HSE06@PBE predicts that a (110) surface slab of SrS (thickness ≈ 8 Å) has an electron affinity of 1.68 eV.